Computed values

| crystal | system | method | ⁶⁷Zn electric quadrupole coupling e²qQ/h [MHz] | net unpaired spin inside the atomic Voronoi polyhedron [electrons] |
|---|---|---|---|---|
| ZnO | Mn-for-Zn substitution, charge +2, spin 3/2, about Cs symmetry, nucleus: Zn with 4 O at 1.94 to 2.13 Å, 3.28 Å from the atom with the most spin, mean of 3 alike | r²SCAN on HSE06 geometries | 26.1 | 0.004 |